First-principles data

* Ti₃WCN₃ (P3m1, no. 156): r²SCAN density of states within about 0.2 eV of the Fermi energy 0.624 states/eV per atom